Calculated properties

Si2GeSn (space group R3m), at 8 GPa; hybrid DFT (HSE06) (remark: doubtful); computed band gap: 0.3 eV
MgCdZn2Te3S (space group Cm); evGW@r²SCAN; computed band gap: 2.4 eV
BiGaSe2 (space group C2/m); hybrid DFT (HSE06); computed band gap: 0.0 eV
Ga4NP2Bi (space group R3m); hybrid DFT (HSE06); computed band gap: 0.0 eV